monoclinic hafnium(IV) oxide (P21/c), yttrium incorporated on the hafnium sublattice (Y_Hf), charge 0, spin 1/2, about C1 symmetry, nucleus: Hf with 7 O at 2.05 to 2.25 Å, 3.52 Å from the atom with the most spin; DD-PBE0 on HSE06 geometries (remark: a lower, rearranged state exists); ∫(ρ↑ − ρ↓) dV over the atom's Voronoi cell -0.002 electrons
α-quartz silicon(IV) oxide, magnesium incorporated on the silicon sublattice (Mg_Si), charge -1, spin 1/2, about C1 symmetry, nucleus: Si with 4 O at 1.60 to 1.65 Å, 1.65 Å from the atom with the most spin; DD-PBE0 on HSE06 geometries (remark: HSE06, which gave the structure, may spread the hole too far); ∫(ρ↑ − ρ↓) dV over the atom's Voronoi cell -0.004 electrons
α-aluminum(III) oxide, iron incorporated on the aluminum sublattice (Fe_Al), charge 0, spin 5/2, about C3 symmetry, nucleus: Fe with 6 O at 1.92 to 2.07 Å, part of the defect and with the most spin; HSE06; ∫(ρ↑ − ρ↓) dV over the atom's Voronoi cell 4.276 electrons; spin-up minus spin-down s occupation in the atom's PAW sphere 0.012 electrons; p contribution to the site's PAW-sphere spin magnetisation 0.025 electrons; d-projected spin magnetization within the atom's PAW sphere 4.203 electrons
β-trisilicon tetranitride, tantalum interstitial (Ta_i), charge +2, spin 3/2, about S6 symmetry, nucleus: Si with 4 N at 1.70 to 1.78 Å, 2.85 Å from the atom with the most spin, mean of 6 alike; HSE06; ∫(ρ↑ − ρ↓) dV over the atom's Voronoi cell 0.028 electrons; spin-up minus spin-down s occupation in the atom's PAW sphere 0.001 electrons; p contribution to the site's PAW-sphere spin magnetisation 0.002 electrons; d-projected spin magnetization within the atom's PAW sphere 0.006 electrons
diamond cubic elemental silicon (Fd-3m), manganese on a lattice site (Mn_Si), charge 0, spin 3/2, about C3v symmetry, nucleus: Si with 3 Si at 2.33 to 2.36 Å and 1 Mn at 2.48 Å, 2.48 Å from the atom with the most spin, mean of 3 alike; HSE06 (remark: may be spin-contaminated); ∫(ρ↑ − ρ↓) dV over the atom's Voronoi cell -0.233 electrons; spin-up minus spin-down s occupation in the atom's PAW sphere -0.018 electrons; p contribution to the site's PAW-sphere spin magnetisation -0.112 electrons; d-projected spin magnetization within the atom's PAW sphere 0.004 electrons
hafnium(IV) silicate (I41/amd), oxygen vacancy (V_O), charge -1, spin 1/2, about Cs symmetry, nucleus: Hf with 7 O at 2.11 to 2.26 Å, 3.36 Å from the atom with the most spin; HSE06 (remark: this charge is never the stable one); ∫(ρ↑ − ρ↓) dV over the atom's Voronoi cell 0.224 electrons; spin-up minus spin-down s occupation in the atom's PAW sphere 0.003 electrons; p contribution to the site's PAW-sphere spin magnetisation 0.005 electrons; d-projected spin magnetization within the atom's PAW sphere 0.167 electrons
4H-carborundum, tantalum interstitial (Ta_i), 4H polytype, charge 0, spin 1/2, about C3v symmetry, nucleus: Ta with 6 C at 2.19 to 2.36 Å and 6 Si at 2.25 to 2.48 Å, part of the defect and with the most spin; DD-PBE0 on HSE06 geometries; ∫(ρ↑ − ρ↓) dV over the atom's Voronoi cell 0.363 electrons
wurtzite gallium mononitride (P63mc), nitrogen vacancy (V_N), charge 0, spin 1/2, about Cs symmetry, nucleus: Ga with 4 N at 1.94 to 1.95 Å, 5.57 Å from the atom with the most spin, mean of 4 alike; DD-PBE0 on HSE06 geometries; ∫(ρ↑ − ρ↓) dV over the atom's Voronoi cell 0.006 electrons
cubic diindium trioxide, chromium incorporated on the indium sublattice (Cr_In), charge 0, spin 3/2, on the In site with 6 O at a mean 2.18 Å, about S6 symmetry, nucleus: Cr with 6 O at 2.05 Å, part of the defect and with the most spin; PBEsol on HSE06 geometries; ∫(ρ↑ − ρ↓) dV over the atom's Voronoi cell 2.726 electrons
wurtzite AlN (P63mc), Al on N's site, charge -1, spin 1/2, about Cs symmetry, nucleus: N with 4 Al at 1.86 to 1.91 Å, 3.15 Å from the atom with the most spin, mean of 2 alike; r²SCAN on HSE06 geometries; ∫(ρ↑ − ρ↓) dV over the atom's Voronoi cell 0.074 electrons
3C-gallium monophosphide, phosphorus vacancy (V_P), charge +2, spin 1/2, about C3v symmetry, nucleus: Ga with 4 P at 2.35 to 2.40 Å, 6.84 Å from the atom with the most spin, mean of 3 alike; r²SCAN on HSE06 geometries (remark: this charge is never the stable one); ∫(ρ↑ − ρ↓) dV over the atom's Voronoi cell 0.004 electrons
indium gallium zinc oxide (P2/m), fluorine–lithium complex (F_O–Li_Zn), Ga and Zn ordered in rows, charge +2, spin 1, on the O site with 3 In and 1 Zn at a mean 2.12 Å, about C1 symmetry, nucleus: F with 1 Li at 2.04 Å and 3 In at 2.29 to 2.33 Å, part of the defect, 2.79 Å from the atom with the most spin; PBEsol on HSE06 geometries; ∫(ρ↑ − ρ↓) dV over the atom's Voronoi cell 0.006 electrons
zinc-blende Si0.5Ge0.5, phosphorus–vacancy complex (P_Ge–V_Si), an ordered alloy, charge -1, spin 1, about C3v symmetry, nucleus: Si with 4 Ge at 2.40 to 2.41 Å, 6.23 Å from the atom with the most spin, mean of 6 alike; DD-PBE0 on HSE06 geometries (remark: the ground state is unsure); ∫(ρ↑ − ρ↓) dV over the atom's Voronoi cell 0.018 electrons
sinoite (disilicon dinitride oxide), oxygen–vacancy complex (O_N–V_N), charge -1, spin 1/2, about C1 symmetry, nucleus: Si with 1 O at 1.65 Å, 2 N at 1.75 to 1.77 Å and 1 Si at 2.25 Å, 2.25 Å from the atom with the most spin; HSE06; ∫(ρ↑ − ρ↓) dV over the atom's Voronoi cell 0.072 electrons; spin-up minus spin-down s occupation in the atom's PAW sphere -0.002 electrons; p contribution to the site's PAW-sphere spin magnetisation 0.004 electrons; d-projected spin magnetization within the atom's PAW sphere 0.011 electrons